formula & symmetry & case & theory & result \\
\hline
YZr4N4 & I4/m & (110) surface, ending in Y over ZrN and, on the other side, ending in ZrN over N & r2SCAN meta-GGA & average surface energy 1.82 J m-2; mean surface stress (f$_{xx}$ + f$_{yy}$)/2 (tension positive) 2.2 N/m \\
Pr$_{3}$InO(110) surface & No. 221 & top layer PrInO, then 2 Pr and, on the other side, top layer 2 Pr, then PrInO & r2SCAN meta-GGA & average surface energy 1.20 J m-2; mean surface stress (f$_{xx}$ + f$_{yy}$)/2 (tension positive) 1.3 N/m \\
Sr2Pt4Al3Sn & P-4m2 & (001) surface, ending in Al over 2 Pt and, on the other side, ending in Sr over Pt & r2SCAN meta-GGA & average surface energy 1.12 J m-2; mean surface stress (f$_{xx}$ + f$_{yy}$)/2 (tension positive) 0.3 N/m \\
Pd$_{5}$CdP(001) surface & No. 123 & top layer PdCd, then 2 Pd and, on the other side, top layer 2 Pd, then P & r2SCAN meta-GGA & average surface energy 1.37 J m-2; mean surface stress (f$_{xx}$ + f$_{yy}$)/2 (tension positive) 1.7 N/m \\
Ca2Zn3Ga4Ge & P-4m2 & (001) surface, ending in half a plane of Ca over Zn and, on the other side, ending in half a plane of Ca over Ga & r2SCAN meta-GGA & average surface energy 1.18 J m-2; mean surface stress (f$_{xx}$ + f$_{yy}$)/2 (tension positive) 0.4 N/m \\
SrCa(O$_{2}$)$_{2}$(001) surface & No. 12 & top layer O, then Sr and, on the other side, top layer O, then Ca & r2SCAN meta-GGA & average surface energy 0.61 J m-2; occupied surface-state level above the bulk VBM 0.31 eV; mean surface stress (f$_{xx}$ + f$_{yy}$)/2 (tension positive) 1.8 N/m \\
Fe$_{5}$B$_{3}$(110) surface & No. 140 & top layer 2 Fe, then Fe$_{2}$B$_{2}$ and, on the other side, top layer B, then Fe$_{4}$B$_{2}$ & r2SCAN meta-GGA & average surface energy 2.83 J m-2; mean surface stress (f$_{xx}$ + f$_{yy}$)/2 (tension positive) 3.7 N/m \\
strontium magnesium tantalate(10-10) surface & No. 164 & top layer a half layer of SrMgO, then 2 O & r2SCAN meta-GGA & average surface energy 1.25 J m-2; mean surface stress (f$_{xx}$ + f$_{yy}$)/2 (tension positive) 0.6 N/m \\
ScPtSn & P-62c & (0001) surface, ending in half a plane of Pt over 3 Sn and, on the other side, ending in half a plane of Pt over Sc3Pt & r2SCAN meta-GGA & average surface energy 1.54 J m-2; mean surface stress (f$_{xx}$ + f$_{yy}$)/2 (tension positive) 0.7 N/m \\
Tb3Cu3Sb4 & I-43d & (100) surface, ending in Cu (out of TbCu) over 2 Sb and, on the other side, ending in Tb (out of TbCu) over 2 Sb & r2SCAN meta-GGA & average surface energy 1.14 J m-2; mean surface stress (f$_{xx}$ + f$_{yy}$)/2 (tension positive) -0.1 N/m \\
Fe$_{2}$AlSi(110) surface & No. 221 & top layer Fe$_{2}$AlSi, then Fe$_{2}$AlSi & r2SCAN meta-GGA & average surface energy 1.92 J m-2; mean surface stress (f$_{xx}$ + f$_{yy}$)/2 (tension positive) 0.3 N/m \\
MgCo$_{6}$AsP$_{3}$(001) surface & No. 38 & top layer Mg, then Co and, on the other side, top layer 2 Co, then P & r2SCAN meta-GGA & average surface energy 1.98 J m-2; mean surface stress (f$_{xx}$ + f$_{yy}$)/2 (tension positive) 1.0 N/m \\
Ni4Sn3Sb & Pmm2 & (011) surface, ending in Sb over 2 Ni and, on the other side, ending in Sn over 2 Ni, Sn and Sn & r2SCAN meta-GGA & average surface energy 1.40 J m-2; mean surface stress (f$_{xx}$ + f$_{yy}$)/2 (tension positive) 1.4 N/m \\
Ba$_{3}$Fe$_{2}$PtO$_{9}$(100) surface & No. 12 & top layer a half layer of Fe, then Fe and Ba$_{2}$O$_{6}$ and, on the other side, top layer 0.5 Fe (out of 2 Fe), then Ba$_{2}$O$_{6}$ & r2SCAN meta-GGA & average surface energy 1.07 J m-2; mean surface stress (f$_{xx}$ + f$_{yy}$)/2 (tension positive) -1.4 N/m \\
NdCoSi$_{3}$(101) surface & No. 107 & top layer Nd, then Si and, on the other side, top layer Si, then Si and Co & r2SCAN meta-GGA & average surface energy 1.49 J m-2; mean surface stress (f$_{xx}$ + f$_{yy}$)/2 (tension positive) 1.8 N/m \\
CdZnS$_{2}$(001) surface & No. 122 & top layer Cd (out of CdZn), then 2 S and, on the other side, top layer Zn (out of CdZn), then 2 S & r2SCAN meta-GGA & average surface energy 0.69 J m-2; mean surface stress (f$_{xx}$ + f$_{yy}$)/2 (tension positive) -0.2 N/m \\
CuCo2S4 & Fd-3m & (111) surface, ending in Co over Cu and, on the other side, ending in Cu over 3 S & r2SCAN meta-GGA & average surface energy 1.15 J m-2; mean surface stress (f$_{xx}$ + f$_{yy}$)/2 (tension positive) 0.1 N/m \\
TaWO5 & C2/c & (11-2) surface, ending in O over O, O and Ta2W2O4 & r2SCAN+U & average surface energy 0.79 J m-2; occupied surface-state level above the bulk VBM 1.02 eV; mean surface stress (f$_{xx}$ + f$_{yy}$)/2 (tension positive) 2.6 N/m \\
Zr$_{8}$N$_{5}$(100) surface & No. 115 & top layer Zr$_{4}$N$_{3}$, then Zr$_{4}$N$_{2}$ and, on the other side, top layer Zr$_{4}$N$_{2}$, then Zr$_{4}$N$_{3}$ & r2SCAN meta-GGA & average surface energy 1.66 J m-2; mean surface stress (f$_{xx}$ + f$_{yy}$)/2 (tension positive) 3.7 N/m \\
Fe2CrSi & Fm-3m & (100) surface, ending in 2 Fe over CrSi and, on the other side, ending in CrSi over 2 Fe & r2SCAN meta-GGA & average surface energy 2.41 J m-2; mean surface stress (f$_{xx}$ + f$_{yy}$)/2 (tension positive) 3.4 N/m \\
MgPd4Cu3 & P4/mmm & (001) surface, ending in 2 Cu over 2 Pd and, on the other side, ending in 2 Pd over MgCu & r2SCAN meta-GGA & average surface energy 1.85 J m-2; mean surface stress (f$_{xx}$ + f$_{yy}$)/2 (tension positive) 1.4 N/m \\
dicopper tin trisulfide(010) surface & No. 9 & top layer S, then 2 Cu and, on the other side, top layer CuSnS$_{2}$, then CuSnS$_{2}$ & r2SCAN meta-GGA & average surface energy 0.44 J m-2; mean surface stress (f$_{xx}$ + f$_{yy}$)/2 (tension positive) 0.5 N/m \\
Ag$_{2}$CdZn$_{3}$Ga$_{2}$S$_{8}$(001) surface & No. 1 & top layer AgGaS$_{2}$, then S and, on the other side, top layer S, then 2 Zn & r2SCAN meta-GGA & average surface energy 0.44 J m-2; mean surface stress (f$_{xx}$ + f$_{yy}$)/2 (tension positive) 0.2 N/m \\
BaPd$_{2}$As$_{2}$(101) surface & No. 123 & top layer Pd, then As and, on the other side, top layer As, then BaPd & r2SCAN meta-GGA & average surface energy 0.79 J m-2; mean surface stress (f$_{xx}$ + f$_{yy}$)/2 (tension positive) 0.8 N/m \\